DFT results

Cm2GeBr2 (space group P-3m1) by r2SCAN+rVV10 => calculated band-gap energy 0.4 eV
NiPd2Se4 (space group C2/m) by r²SCAN => real dielectric function ε1(633 nm) -12, imaginary part of the dielectric constant at a wavelength of 633 nm 15
β-uranyl sulfate (space group P21/c) by r²SCAN => ΔEf -2.4 eV/atom; vs experiment: formation enthalpy = -1845.1 kJ/mol (β, 298.15 K, solution calorimetry)
HfCuGe (space group I4/mmm) by r²SCAN => Im ε_inter at ħω = 0.5 eV 27, Im ε_inter at ħω = 0.75 eV 24, Im ε_inter at ħω = 1 eV 17, Im ε_inter at ħω = 1.25 eV 16, Im ε_inter at ħω = 1.5 eV 16, Im ε_inter at ħω = 2 eV 19
Pd-Pt-In compound Pd3Pt3In2 (space group Pmmm) by r²SCAN => reflectivity for light of wavelength 450 nm 60 %, reflectivity for light of wavelength 550 nm 65 %, reflectivity for light of wavelength 633 nm 66 %, reflectivity for light of wavelength 650 nm 67 %
magnesium niobium oxide (MgNb4O10) (space group P1) by r²SCAN => 24 component of the elastic stiffness tensor in Voigt notation 3.5 GPa, 25 component of the elastic stiffness tensor in Voigt notation -1.0 GPa, 26 component of the elastic stiffness tensor in Voigt notation -10.0 GPa, 34 component of the elastic stiffness tensor in Voigt notation 10.0 GPa, 35 component of the elastic stiffness tensor in Voigt notation -7.9 GPa, 36 component of the elastic stiffness tensor in Voigt notation 30.8 GPa
MgSeO3·2H2O (space group P21/c) by r²SCAN => B0 50 GPa
Nb-Ru-Al compound Nb6RuAl (space group Pm-3) by r²SCAN => volume-normalized absorption cross section of a small nanosphere in water (400–700 nm) 10 μm²/μm³, volume-normalized absorption cross section of a small nanosphere in water (700–1350 nm) 2.4 μm²/μm³
Ca-Pd-Al compound Ca3Pd2Al3 (space group Pnma) by r²SCAN => number of electrons in occupied 4d states per Pd atom 9.4, EF-referenced center of mass of the occupied Pd 4d partial DOS -3.65 eV, number of electrons in occupied 3p states per Al atom 2.6, EF-referenced center of mass of the occupied Al 3p partial DOS -2.08 eV
Y3ZrIn4 (space group P4/mmm) by r²SCAN => magnetisation μ0M 0.044 T, DOS spin polarization at EF -14 %
Ag2TeS (space group P21) by r²SCAN => number of electrons in occupied 4d states per Ag atom 9.8, occupied Ag 4d band centre relative to the VBM -3.97 eV, number of electrons in occupied 5s states per Te atom 1.8, occupied Te 5s band centre relative to the VBM -11.28 eV, number of electrons in occupied 5p states per Te atom 4.2, occupied Te 5p band centre relative to the VBM -2.96 eV
La2GeSe (space group P4/mmm) by r2SCAN+rVV10 => average La Bader charge 1.56 e, average Ge Bader charge -1.71 e, average Se Bader charge -1.41 e
barium magnesium silicide (Ba5Mg18Si13) (space group P-62m) by r²SCAN (remark: metallic, and in good metals electrons carry most of the heat) => Pugh's ratio B/G 1.31, speed of sound (longitudinal) 5.96 km/s, transverse acoustic velocity 3.67 km/s, mean sound speed 4.05 km/s, Debye temperature 425 K, minimum lattice thermal conductivity κ_min 0.92 W/m-K
antimony sulfobromide (space group Pnma) by r2SCAN+rVV10 => occupied Br 4p band centre relative to the VBM -1.98 eV
Sr-Ca-Pd-In compound SrCaPd4In2 (space group P-6m2) by r²SCAN => distance between the nearest palladium and indium atoms 2.73 Å, distance between the nearest calcium and palladium atoms 2.89 Å, distance between the nearest strontium and palladium atoms 3.19 Å
Y-Cu-Bi compound Y4CuBi (space group P21/m) by r²SCAN => Y 4d partial density of states at the Fermi level per eV per Y atom 0.73, Cu 3d partial density of states at the Fermi level per eV per Cu atom 0.069, Bi 6s partial density of states at the Fermi level per eV per Bi atom 0.011, Bi 6p partial density of states at the Fermi level per eV per Bi atom 0.13
Ge2Ta2O12S (space group Cc) by r²SCAN => me* 9.10 m₀
Ba-Al-Bi compound BaAlBi2 (space group Cmcm) by r2SCAN+rVV10 => ΔEf -0.5 eV/atom
LiTlPb2Br6 (space group R3) by r2SCAN+rVV10 => electric field gradient (EFG) Vzz at lithium nuclei 0.00 ×10²¹ V/m², electric field gradient (EFG) Vzz at thallium nuclei 4.34 ×10²¹ V/m², EFG asymmetry parameter η at the Tl site 0.00
LaPd2Zn (space group Pnma) by r²SCAN => unscreened Drude plasma frequency ħω_p 3.39 eV, smallest principal value of unscreened ħω_p 3.07 eV, ħω of the lowest plasmon 10.69 eV, solar absorptance αs (opaque) 44 %, T_vis of a 10 nm film 29 %, spectral width of the indefinite-permittivity range 0.00 eV
Zr-Ga-Al compound Zr4Ga5Al (space group P4/m) by r²SCAN => real dielectric function ε1(633 nm) 4.3, imaginary part of the dielectric constant at a wavelength of 633 nm 21
Zr3Br4Cl2 (space group P3m1) by r2SCAN+rVV10 => mean atomic volume 24 A^3/atom
C14H8CuN6O2 (space group P-1) by r2SCAN+rVV10 => me* 6.40 m₀
C3H9IN6O (space group P-1) by r2SCAN+rVV10 => average Bader volume per C atom 4.5 Å³, average Bader volume per H atom 3.0 Å³, average Bader volume per O atom 20.5 Å³, average Bader volume per N atom 15.6 Å³, average Bader volume per I atom 53.6 Å³